Formula	Space group	Case	Method	Result	experimental value
2H-tungsten diselenide	-	point defect As_Se, substitution level 1/16	rev-vdW-DF2	lattice parameter a 3.313 angstrom; c-axis lattice parameter 12.91 angstrom; average distance from the dopant site to its 3 nearest neighbors 2.538 angstrom; per-atom volume change ΔV/V0 -0.770 %	-
(100) monoclinic Ge2 Pd1 Ru1 surface	No. 4	4.8 Å slab	PBEsol	surface formation energy 1.14 J m⁻²	-
tetragonal Al1 B2 N3	No. 119	point defect Si_Al, substitution level 1/5	MACE-MPA-0 (machine-learned potential)	energy of substitution 0.58 eV	-
AlGa3AsP3	R3m	-	PBE	cell volume per atom 21.8 A^3/atom	-
trigonal N2 Pb1 Si1	No. 156	-	HSE06@PBE	calculated lowest direct bandgap 1.902 eV	-
orthorhombic Co3 Fe2 Ni3	No. 69	-	r2SCAN	density of states within about 0.4 eV of the Fermi energy 0.653 states/eV per atom; spin polarization near the Fermi level -63.09 %; max. atomic spin moment ms 2.980 μB	-
(100) tetragonal Al2 As2 Ga1 P1 surface	No. 119	8.0 Å slab	HSE06@PBE	IP 5.71 eV	-
tetragonal La1 Mn1 Si1	No. 129	-	rVV10	total magnetic moment per atom 0.62 μB per atom	saturation moment per atom 0.08 μB (PbFCl type)